DFT results

PtRhSnO6 (P42nm) by DFT (r2SCAN) => electron mass m* in the basal (ab) plane 6.6 m_0
Ni2TiSn (Fm-3m) by DFT (r2SCAN) => real part ε_1 of the complex permittivity for 633 nm light 12, imaginary part of the dielectric function at 633 nm 16
Ca2Zn10Al (Pnnm) by DFT (r2SCAN) => 3d-projected electron count per Zn site in the occupied bands 10, occupied Zn 3d band centre relative to E_F -7.77 eV, 3p-projected electron count per Al site in the occupied bands 3.7, occupied Al 3p band centre relative to E_F -3.45 eV
ordered RhSeBr0.5Cl0.5 (Cm) by r²SCAN+rVV10 shifted to the HSE06 gap => RI (long-wavelength limit) 3.03, high-frequency dielectric constant 9.18, refractive index n (λ = 589 nm) 3.77, birefringence in the long-wavelength limit 0.450, birefringence at 589 nm 0.483, absorption threshold for vertical transitions at α = 1 μm⁻¹ 2.03 eV
YPt3Ga3 (R-3) by DFT (r2SCAN) => mean imaginary part of the interband dielectric function from 800 to 2500 nm 26
NdIrSi3 (I4mm) by DFT (r2SCAN) => 5d-projected electron count per Nd site in the occupied bands 2.3, occupied Nd 5d band centre relative to E_F -3.44 eV, 5d-projected electron count per Ir site in the occupied bands 8.1, occupied Ir 5d band centre relative to E_F -3.95 eV, 3p-projected electron count per Si site in the occupied bands 2.7, occupied Si 3p band centre relative to E_F -4.26 eV
C5H5N9 (P-1) by hybrid DFT (HSE06) => computed band gap 3.75 eV
Mg2Pd4Cu3 (C2/m) by DFT (r2SCAN) => interband imaginary permittivity ε″ at 3 eV 8.8, interband imaginary permittivity ε″ at 5 eV 6.1
Sc2PtAu6 (C2/m) by DFT (r2SCAN) => volume per atom 17.7 Å3/atom
Pt2ZnIn (P4/mmm) by DFT (r2SCAN) => ħω_p 6.49 eV, rms Fermi velocity ⟨v_F²⟩^(1/2) 9.26 ×10⁵ m/s, ρ_0λ product 12.3 ×10⁻¹⁶ Ω m², ω_p,min 5.84 eV, plasma frequency along the direction where it is highest 7.62 eV, ρλ along the most favorable axis 10.2 ×10⁻¹⁶ Ω m²
SrMnNb2N4 (Cmcm) by DFT (r2SCAN) => shortest Mn–N bond length 1.91 Å, shortest Nb–N bond length 2.01 Å, shortest Sr–N bond length 2.48 Å
C14H11O4Rb (C2/c) by r²SCAN+rVV10 => shortest H–C bond length 1.08 Å, shortest H–O bond length 1.21 Å, shortest C–O bond length 1.24 Å, d_NN(C–C) 1.39 Å, shortest Rb–O bond length 2.79 Å
Ba2RhOF6 (Cc) by r²SCAN shifted to the HSE06 gap => RI (long-wavelength limit) 2.36, high-frequency dielectric constant 5.55, birefringence in the long-wavelength limit 1.627, birefringence at 589 nm 0.297, absorption threshold for vertical transitions at α = 1 μm⁻¹ 1.83 eV, computed absorption onset energy minus bandgap 0.00 eV
Ca2ZnSi2 (C2/m) by DFT (r2SCAN) => shear modulus G 42.2 GPa, Young's modulus 101 GPa, Poisson coefficient 0.20, theoretical density 3.02 g/cm^3, K 54.1 GPa, universal anisotropy index A^U 0.50
LaYGeSe (R3m) by r²SCAN+rVV10 => interband imaginary permittivity ε″ at 0.5 eV 15, interband imaginary permittivity ε″ at 0.75 eV 15, interband imaginary permittivity ε″ at 1 eV 13, interband imaginary permittivity ε″ at 1.25 eV 12, interband imaginary permittivity ε″ at 1.5 eV 12, interband imaginary permittivity ε″ at 2 eV 8.2
CeYCu2Si2 (P-3m1) by DFT (r2SCAN) => ħω_p (intraband, unscreened) 2.29 eV, lowest unscreened intraband plasma energy over electric-field directions 1.23 eV, lowest plasmon energy ħω_pl 14.47 eV, −ε_1/ε_2 at 633 nm 0.20, solar-weighted absorptance of an optically thick sample 48 %, visible transmittance T_vis at a film thickness of 10 nm 37 %
Ca2Pd4Sb3As (P-4m2) by hybrid DFT (HSE06) => computed band gap including spin-orbit coupling 0.00 eV
C6H15N3O7 (C2/c) by r²SCAN+rVV10 => mean atoms-in-molecules (AIM) basin volume for C 7.0 Å3, mean atoms-in-molecules (AIM) basin volume for H 4.2 Å3, mean atoms-in-molecules (AIM) basin volume for O 15.8 Å3, mean atoms-in-molecules (AIM) basin volume for N 10.3 Å3
ordered Mg0.5Zn1.5IrGe (P3m1) by DFT (r2SCAN) => shortest Ir–Ge bond length 2.41 Å, shortest Ir–Zn bond length 2.62 Å, shortest Mg–Zn bond length 2.74 Å
Cu3Sn (I4/mmm) by DFT (r2SCAN) => maximum ρλ over the transport axes 10.2 ×10⁻¹⁶ Ω m²
PbZrO3 (R-3) by r²SCAN+rVV10 => E above hull 89 meV atom⁻¹, cohesive energy (E_coh) 6.23 eV/atom, theoretical density 7.00 g/cm^3, spin-orbit-corrected formation energy per atom -2.646 eV/atom; vs lab value: PbZrO3 (Pbam): density 8.3 g/cm³
BaB2S6 (Cmce) by DFT (r2SCAN) => magnitude of e²qQ/h at the B site 0.118 MHz, highest zero-field quadrupole resonance frequency of the B nuclei 0.062 MHz
Hf2CoIrSb2 (Pm) by DFT (r2SCAN) => effective mass of holes in the b direction 0.54 m_0, hole effective mass at 2° from the a axis 0.68 m_0, m* of holes at 2° from the normal to (001) 5.3 m_0
C17H10F4N2 (P-1) by r²SCAN+rVV10 => E above hull 308 meV atom⁻¹, cohesive energy (E_coh) 5.34 eV/atom, theoretical density 1.70 g/cm^3
YNiIr2Al4 (R-3m) by DFT (r2SCAN) => ħω_p 4.56 eV, rms Fermi velocity ⟨v_F²⟩^(1/2) 5.01 ×10⁵ m/s, ρ_0λ product 14.4 ×10⁻¹⁶ Ω m², ω_p,min 2.91 eV, plasma frequency along the direction where it is highest 5.19 eV, ρλ along the most favorable axis 12.2 ×10⁻¹⁶ Ω m²
Na3Cu2O4 (P21/c) by hybrid DFT (HSE06) => computed band gap 1.84 eV
SrNi (P63/mmc) by r²SCAN+rVV10 => single-crystal elastic constant C11 75.9 GPa, single-crystal elastic constant C12 25.9 GPa, single-crystal elastic constant C13 8.4 GPa, single-crystal elastic constant C33 44.3 GPa, single-crystal elastic constant C44 3.9 GPa
SrLaIn2 (P21/m) by DFT (r2SCAN) => ħω_p (intraband, unscreened) 1.99 eV, lowest unscreened intraband plasma energy over electric-field directions 1.12 eV, lowest plasmon energy ħω_pl 10.94 eV, solar-weighted absorptance of an optically thick sample 50 %, visible transmittance T_vis at a film thickness of 10 nm 31 %, spectral width of the hyperbolic regime 0.00 eV
SnTa(PO4)3 (R3c) by DFT (r2SCAN) => computed band gap 4.39 eV
CaPd3O6 (Cmmm) by DFT (r2SCAN) => electron DOS effective mass 3.3 m_0, effective density of states at the conduction band edge at 300 K 1.5e+20 cm^-3, energy separation between the two lowest conduction bands 0.29 eV, hole effective mass 1.7 m_0, valence-band density-of-states effective mass 5.1 m_0, N_V (300 K) 2.9e+20 cm^-3
Y5Ir4Ge10 (P4/mbm) by DFT (r2SCAN) => shear modulus G 59.8 GPa, Young's modulus 155 GPa, Poisson coefficient 0.30, theoretical density 8.86 g/cm^3, K 126 GPa, universal anisotropy index A^U 0.29
Zr3Ni2 (P4/mbm) by DFT (r2SCAN) => volume per atom 17.8 Å3/atom